Calculated properties

H2 adsorbed on Ru(10-15) precovered with 2.4 PhEt per nm², 1.69 nm² cell, PhEt: ethylbenzene by RPBE//rev-vdW-DF2 (remark: a rough estimate, and no saddle) → energy to press the molecule through the layer, relative to the gas 0.52 eV
TiBr4 adsorbed on Al-terminated γ-TiAl(110) precovered with 3.7 CH3CH(CH2)CH3 per nm², 1.37 nm² cell by rev-vdW-DF2 (remark: may include a further rebuilding of the surface; a rough estimate, and no saddle) → energy to press the molecule through the layer, relative to the gas 1.06 eV